HSE06 on r2SCAN geometries predicts that an In atom (bonded to 6 O; 2.66 Å from the defect) at interstitial H (charge -1; as a hydroxyl; nearest metals In at 2.6 Å, In at 2.6 Å, In at 2.7 Å, In at 2.7 Å and In at 3.1 Å) in amorphous In-Ga oxide (In:Ga = 3:1) (remark: such values missed their lab check, which had only other elements; a learned potential made the glass; metals trap two of the electrons, and in HSE06 such forms are almost never as stable as charge +1; includes a lasting rearrangement of the glass) has an indium-115 quadrupolar coupling C_Q of 164 MHz.

HSE06 gives the Fe-Sn pair (Fe_Ga–Sn_Ga) in gallium nitride (GaN) (ground-state structure at each charge state q) (remark: its two charges lie on unlike sites or axes; not checked against measurements) a CTL (+1/0) referenced to the valence band edge, cell volume changed hydrostatically by -1.5% of 2.260 eV, a CTL (+1/0) referenced to the valence band edge, cell volume changed hydrostatically by +1.5% of 2.205 eV, a Fermi level above E_V at which the stable charge state changes between +1 and 0, with -2% biaxial strain in the (001) plane of 2.239 eV, a Fermi level above E_V at which the stable charge state changes between +1 and 0, with +2% biaxial strain in the (001) plane of 2.074 eV, a CTL (+1/0) from the valence band edge at -1% strain, [100] uniaxial loading, most favourable orientation of 2.192 eV and a CTL (+1/0) from the valence band edge at +1% strain, [100] uniaxial loading, most favourable orientation of 2.186 eV.

G0W0@ωB97X-D3(BJ)//ωB97X-D3(BJ) predicts that gaseous Si(OH)3 (name: trihydroxosilicon) (remark: not checked against measurements) has a binding energy of the occupied level numbered 7 from the HOMO, degenerate sets counted once of 14.3 eV, a binding energy of the occupied level numbered 8 from the HOMO, degenerate sets counted once of 15.0 eV, a binding energy of the occupied level numbered 9 from the HOMO, degenerate sets counted once of 18.0 eV, a binding energy of the occupied level numbered 10 from the HOMO, degenerate sets counted once of 19.7 eV, a binding energy of the occupied level numbered 11 from the HOMO, degenerate sets counted once of 31.4 eV and a binding energy of the occupied level numbered 12 from the HOMO, degenerate sets counted once of 32.2 eV.

TASK gives V_N near the SiO2/Al0.25Ga0.75N interface on the polar faces of Al0.25Ga0.75N (3.9 Å into the Al0.25Ga0.75N from interface 1, the metal face, (0001), of Al0.25Ga0.75N against SiO2, at a site bonded to 2 Al + 2 Ga) (remark: one site in one model; includes a wider rearrangement of the stack; the same calculation in HSE06 missed its lab check) a spacing of the (q/q−1) and (q+1/q) charge transition levels, U_eff = ε(q/q−1) − ε(q+1/q), at q = +1 of 2.83 eV and a spacing of the (q/q−1) and (q+1/q) charge transition levels, U_eff = ε(q/q−1) − ε(q+1/q), at q = 0 of 0.27 eV.